DFT results

At the r²SCAN level, tetragonal MgAu6In (I4/mmm) shows a N(E_F) of 0.33 per eV per atom. At the r²SCAN level, Zr3Cu4Al2 (C2/m) shows an elastic constant C46 of -6.5 GPa. According to r²SCAN, tetragonal Ag3In (I4/mmm) has a PDOS(E_F) of silver 4d orbitals per eV per atom of Ag of 0.046, a PDOS(E_F) of indium 5s orbitals per eV per atom of In of 0.11 and a PDOS(E_F) of indium 5p orbitals per eV per atom of In of 0.55. At the r2SCAN+U level, orthorhombic manganese(II) molybdate (MnMoO4) (Cmcm) shows a calculated smallest direct band-gap energy E_g,dir of 2.92 eV. According to r2SCAN+U, triclinic SrMgFe(PO4)2 (P-1) has a band gap pressure coefficient of -3.0 meV/GPa, a calculated derivative of the band gap with respect to ln V of 0.26 eV, a calculated dE_g^dir/d ln V of 0.25 eV, a d(log moment)/d(log volume) of 0.01 and an incompressibility K of 86.5 GPa. At the r²SCAN level, orthorhombic Co3Ni4Pt4 (Immm) shows a saturation magnetisation μ_0M_s of 0.90 T and a spin polarization at E_F of -68 %. At the r²SCAN level, RhIr3Si4 (Pm) shows an average Bader volume per Rh atom of 16.4 Å^3, an average Bader volume per Ir atom of 19.2 Å^3 and an average Bader volume per Si atom of 9.4 Å^3. At the r2SCAN+U level, cubic Ba2NbMoO6 (Fm-3m) shows an elastic constant C11 of 324 GPa, an elastic constant C12 of 87.5 GPa and an elastic constant C44 of 84.2 GPa. According to r2SCAN+U, orthorhombic V3O5F (Amm2) has a spin splitting between the valence band edges of 1.70 eV and a fully spin-polarised energy range at the bottom of the conduction band of 1.07 eV. According to r²SCAN, cubic Ni3Ga4 (Ia-3d) has an interband contribution to ε_2 at 0.5 eV of 89, an interband contribution to ε_2 at 0.75 eV of 52, an interband contribution to ε_2 at 1 eV of 29, an interband contribution to ε_2 at 1.25 eV of 22, an interband contribution to ε_2 at 1.5 eV of 22 and an interband contribution to ε_2 at 2 eV of 12. According to r²SCAN, tetragonal Ba2Pt4ZnGe3 (P-4m2) has an unscreened Drude plasma frequency ħω_p of 4.25 eV, a lowest unscreened intraband plasma energy over electric-field directions of 3.35 eV, a lowest plasmon energy ħω_pl of 12.51 eV, a −ε_1/ε_2 at 633 nm of 0.23, a solar absorptance of an opaque sample of 41 % and a daylight transmittance of a 10 nm film of 32 %. According to r²SCAN, Y4Zr2In3N3 (C2/c) has a cell volume per atom of 19.8 A^3/atom.